Computed values

strontium platinum germanide (SrPtGe) in P213
functional: PBEsol
reflectivity R(λ = 589 nm): 49.68 %
refractive index n (λ = 589 nm): 2.945
589 nm extinction coefficient: 2.801
refractive index n (λ = 193 nm): 1.490
193 nm extinction coefficient: 1.514

tetragonal SrSnO3 in I4/mcm, -1.2% uniaxial strain along [110]
functional: HSE06+BSE
reflectivity R(λ = 589 nm): 11.61 %
refractive index n (λ = 589 nm): 2.034